Computed values

Calculations on bilayer PtS2 stacked AbC AcB with one layer rotated in plane by 180° (under 2 GPa of vertical compressive stress, atomic planes lettered upward, capitals mark anions) with HSE06 on r²SCAN+rVV10 geometries (remark: not checked against measurements) yield an E_VBM relative to the top-surface vacuum level, at k = Γ + 0.23(K − Γ) of -6.234 eV, a layer 1 character of the valence-band maximum (bottom layer = 1) of 54 %, a layer 2 character of the valence-band maximum (bottom layer = 1) of 46 %, a conduction band edge at a fraction 0.50 of the Γ→M path, referenced to the vacuum level above the slab of -4.470 eV, a layer-resolved CBM weight (layer 1, numbered bottom to top) of 41 % and a layer-resolved CBM weight (layer 2, numbered bottom to top) of 59 %.

Calculations on the MoS2-MoS2-WS2 van der Waals stack with stacking sequence AbA-BaB-AbA from the bottom up (stacking order: bottom → top, anions: uppercase, in-plane lattices: strained to match) with LDA (remark: not checked against measurements) yield a valence-band maximum (VBM) vs. vacuum above the slab of -5.461 eV and a conduction band minimum relative to the top vacuum level of -4.491 eV.

Calculations on untwisted double-layer MoS2 with staggered AbA BcB stacking order (under 1 GPa of vertical compressive stress, atomic planes lettered upward, capitals mark anions) with rev-vdW-DF2 (remark: not checked against measurements) yield a valence-band maximum (VBM) vs. vacuum above the slab of -5.660 eV and a conduction band minimum relative to the top vacuum level of -4.495 eV.

Calculations on a stack of α-In2Se3 (fourfold side down), α-In2Se3 (fourfold side down) and α-In2Se3 (fourfold side up) (bottom to top) in AbBcA BcCaB CbAaC stacking (sites labeled bottom to top, uppercase for anions and lowercase for cations) with rev-vdW-DF2 with spin-orbit coupling (remark: not checked against measurements; rough, as the gap is nearly or fully closed) yield an E_VBM − E_vac(top) at 0.35 of the way from Γ to M of -5.170 eV, a layer 1 character of the valence-band maximum (bottom layer = 1) of 0.00 %, a layer 2 character of the valence-band maximum (bottom layer = 1) of 72 %, a layer 3 character of the valence-band maximum (bottom layer = 1) of 28 %, a CB edge position (0.04 of the way from the zone centre to K) vs. top vacuum level of -5.184 eV and a layer-resolved CBM weight (layer 1, numbered bottom to top) of 6 %.

Calculations on a 5-layer stack of BN in Ab Bc Ab Ba Cb stacking (sites labeled bottom to top, uppercase for anions and lowercase for cations) with rev-vdW-DF2 with spin-orbit coupling (remark: not checked against measurements) yield a vacuum-aligned VBM at K (upper-side vacuum) of -6.038 eV, a layer 1 character of the valence-band maximum (bottom layer = 1) of 0.00 %, a layer 2 character of the valence-band maximum (bottom layer = 1) of 0.00 %, a layer 3 character of the valence-band maximum (bottom layer = 1) of 0.00 %, a layer 4 character of the valence-band maximum (bottom layer = 1) of 0.00 % and a layer 5 character of the valence-band maximum (bottom layer = 1) of 100 %.

With r²SCAN+rVV10, we obtain for the PtSe2 (top)/SnS2 (bottom) bilayer with antiparallel alignment and AbC AcB stacking (stacking order: bottom → top, anions: uppercase, in-plane lattices: strained to match) (remark: not checked against measurements) an E_VBM − E_vac(top) at 0.16 of the way from Γ to M of -5.927 eV, a layer 1 character of the valence-band maximum (bottom layer = 1) of 0.00 %, a layer 2 character of the valence-band maximum (bottom layer = 1) of 100 %, a conduction band minimum at M relative to the top vacuum level of -5.149 eV, a layer-resolved CBM weight (layer 1, numbered bottom to top) of 95 % and a layer-resolved CBM weight (layer 2, numbered bottom to top) of 5 %.

Calculations on monolayer GeS in the SnS structure (ε_biaxial = -4%, optimised from a polar initial guess) with PBEsol (remark: not checked against measurements) yield a valence-band maximum (VBM) vs. vacuum above the slab of -3.896 eV and a conduction band minimum relative to the top vacuum level of -3.347 eV.

Calculations on a parallel bilayer of H-WTe2 on H-MoTe2 in AbA BcB stacking (stacking order: bottom → top, anions: uppercase, in-plane lattices: strained to match) with r²SCAN+rVV10 (remark: not checked against measurements) yield a vacuum-aligned VBM at K (upper-side vacuum) of -4.878 eV, a layer 1 character of the valence-band maximum (bottom layer = 1) of 1 %, a layer 2 character of the valence-band maximum (bottom layer = 1) of 99 %, an E_C(K) − E_vac,top of -3.912 eV, a layer-resolved CBM weight (layer 1, numbered bottom to top) of 100 % and a layer-resolved CBM weight (layer 2, numbered bottom to top) of 0.00 %.